| crystal | symmetry | method | remark | energy of mixing from PdSeS and PtSeS in the P21/c structure [meV/atom] |
|---|---|---|---|---|
| triclinic Pd1 Pt1 S2 Se2 | #2 | DFT-LDA | doubtful: it includes the strain energy of another functional's geometry | 1.412 |